YScAs (P4/nmm, no. 129), (101) facet, 14.4 Å thick
functional: LDA
E_vac − EF: 2.84 eV

LaCoO3 (Pnma, no. 62), (001) facet, 8.1 Å thick
functional: r2SCAN
E_vac − EF: 5.09 eV

SrAu6Si (R-3m), (10-10) surface, 9.7 Å film
functional: HSE06
E_vac − EF: 4.19 eV

HfRhPtIn (I-4m2, no. 119), (100) facet, 4.2 Å thick
functional: PBEsol
E_vac − EF: 4.25 eV

Fe2Zr3Si4, (010) film, about 8 Å thick (on the ordered crystal's own axes), with Cu for the outermost Fe
functional: r2SCAN
E_vac − EF: 4.43 eV

Y6Al2C, (111) slab, film thickness ~11 Å, plane indexed on the ordered lattice, In replacing the outermost Al atoms
functional: PBEsol
E_vac − EF: 3.59 eV

Co2Sb3 (R-3c, no. 167), (10-11) facet, 5.2 Å thick
functional: LDA
E_vac − EF: 4.70 eV

La5Ag3 (P4/mmm, no. 123), (110) facet, 10.6 Å thick
functional: vdW-DF2
E_vac − EF: 2.44 eV

Sr2CaMg3 (P4/mmm, no. 123), (110) facet, 5.7 Å thick
functional: HSE06
E_vac − EF: 2.74 eV

Rb2NiS2 (Immm, no. 71), (100) facet, 10.3 Å thick
functional: PBEsol
E_vac − EF: 2.16 eV

Ti3Ga (Pmmn, no. 59), (100) facet, 9.2 Å thick
functional: r2SCAN+rVV10+SOC
E_vac − EF: 4.43 eV

Sr6Pt2Au (P-31m, no. 162), (11-20) facet, 14.8 Å thick
functional: SOGGA
E_vac − EF: 2.55 eV

Co2PtNi (I4/mmm, no. 139), (100) facet, 3.6 Å thick
functional: HSE06
remark: doubtful: the cells may be in different spin or electronic states, so their differences needn't come from the stated change
E_vac − EF: 4.59 eV

BaCuGa2 (Cmcm), (110) surface, 7.8 Å film
functional: PBEsol
E_vac − EF: 3.91 eV

AgSnBi (I4mm, no. 107), (100) facet, 8.4 Å thick
functional: PBEsol
E_vac − EF: 4.19 eV

NiAu6Cu5 (Immm, no. 71), (001) facet, 6.0 Å thick
functional: HSE06
remark: doubtful
E_vac − EF: 4.75 eV

Nb4Mo (I4/m, no. 87), (110) facet, 15.4 Å thick
functional: mBEEF
E_vac − EF: 3.65 eV

CrZrTaC3 (Imm2, no. 44), (010) facet, 4.5 Å thick
functional: HSEsol
E_vac − EF: 3.63 eV

MgGeSb2 (P3m1, no. 156), (11-20) facet, 6.6 Å thick
functional: PBEsol
E_vac − EF: 4.87 eV

TiVFeCo (F-43m), (110) surface, 4.1 Å film
functional: BEEF-vdW
E_vac − EF: 4.45 eV

IrAl3 (Pnma, no. 62), (100) facet, 10.6 Å thick
functional: LDA
E_vac − EF: 4.89 eV

HfSb2 (I4/mcm, no. 140), (101) facet, 6.8 Å thick
functional: r2SCAN+SOC
E_vac − EF: 4.49 eV

CrRu3 (Imm2, no. 44), (100) facet, 4.0 Å thick
functional: r2SCAN
remark: doubtful: a missing or small moment may come from starting with too little spin, or none
E_vac − EF: 4.35 eV

LaNi2Al5 (Immm, no. 71), (010) facet, 14.0 Å thick
functional: HSE06
E_vac − EF: 4.03 eV